DFT results

compound; space group; theory; remark; theoretical Eg [eV]
AcGeSbO6; P-31c; hybrid DFT (HSE06); -; 5.18
Na4BeH6; Cc; hybrid DFT (HSE06); -; 5.39
KYbO2; P63/mmc; hybrid DFT (HSE06); -; 4.73
Fr2EuH4; I4/mmm; hybrid DFT (HSE06); -; 1.84
Rb2MnSiTe4; I-42m; hybrid DFT (HSE06); -; 1.94
Sc2MgGeC; P4/mmm; hybrid DFT (HSE06); -; 0.00
C11H9CuN2O6P; P-1; hybrid DFT (HSE06); -; 3.64
C24H22Br6N4O2Pt; P-1; hybrid DFT (HSE06); -; 2.96
Cs2PbO3; Cmcm; hybrid DFT (HSE06); -; 2.88
W6Mo3Cr; P21/m; DFT (r2SCAN); -; 0.00
Lu3TaO7; C2221; hybrid DFT (HSE06); -; 5.05
K3NpPu3Se8; R-3m; hybrid DFT (HSE06); -; 1.77
Na2UF6; Immm; hybrid DFT (HSE06); -; 3.63
LiTaSeS; P63mc; hybrid DFT (HSE06); -; 1.06
HgZnS2; Pnma; hybrid DFT (HSE06); -; 1.81
Cs2TiO(P2O7); Pnma; hybrid DFT (HSE06); -; 5.64
SrPtZnAl2; I4mm; DFT (r2SCAN); -; 0.00
LaPS4; P21/c; hybrid DFT (HSE06); -; 3.14
Sm3SbO3; C2/m; hybrid DFT (HSE06); 4f levels left out; 1.05
Sr2IF3; C2/m; DFT (r2SCAN); -; 4.77
KRhNpSe3; P21/m; hybrid DFT (HSE06); -; 0.00
C4H6CoN14; P-1; r²SCAN+rVV10; -; 1.31
La6AmO12; R-3; hybrid DFT (HSE06); -; 1.99
C8H20Br2CoO6; P-1; hybrid DFT (HSE06); -; 4.62